Computed values

Ce4Si3S12 (R3c, No. 161) / r2SCAN / electron mass (along c) 27 m_e